First-principles data

Formula & Space group & Method & Result \\
\hline
SnGeSiN$_4$ & No. 9 & DFT-PBEsol & average distance between Sn and its 4 nearest neighbours 1.997 Å \\
TiSnSi8C10 & Pm & DFT (LDA) & average distance between Sn and its 4 nearest neighbours 2.112 Å; average distance between Ti and its 4 nearest neighbours 1.997 Å \\
HfSn$_2$GeSi$_2$N$_8$ & No. 6 & DFT-PBEsol & average distance between Sn and its 4 nearest neighbours 2.030 Å; average distance between Hf and its 4 nearest neighbours 2.013 Å \\
SnPbSi$_4$C$_5$Ge & No. 6 & DFT-PBE & average distance between Sn and its 4 nearest neighbours 2.195 Å; average distance between Pb and its 4 nearest neighbours 2.372 Å \\
ordered Sn$_{0.25}$Ge$_{0.25}$Si$_{0.5}$O$_2$ & No. 1 & DFT-PBE & average distance between Sn and its 4 nearest neighbours 1.960 Å \\
ordered Si$_{0.5}$Sn$_{0.25}$Ge$_{0.25}$ & No. 8 & DFT-PBEsol & average distance between Sn and its 4 nearest neighbours 2.585 Å; average distance between Ge and its 4 nearest neighbours 2.410 Å \\
SnSi$_2$C$_3$ & No. 36 & DFT-PBEsol & average distance between Sn and its 4 nearest neighbours 2.173 Å \\
ordered MgGe$_{0.5}$Sn$_{0.5}$N$_2$ & No. 7 & DFT-PBE & average distance between Sn and its 4 nearest neighbours 2.071 Å \\
Sn$_3$GeSi$_8$ & No. 1 & DFT-PBEsol & average distance between Sn and its 4 nearest neighbours 2.614 Å \\
ordered Sn$_{0.375}$Si$_{0.625}$ & No. 6 & DFT-PBE & average distance between Sn and its 4 nearest neighbours 2.648 Å \\
SnC$_3$Si$_8$ & No. 8 & DFT-PBEsol & average distance between Sn and its 4 nearest neighbours 2.462 Å; average distance between C and its 4 nearest neighbours 1.954 Å \\
SnPbSi$_4$Ge$_6$ & No. 6 & DFT-r2SCAN & average distance between Sn and its 4 nearest neighbours 2.612 Å; average distance between Pb and its 4 nearest neighbours 2.661 Å \\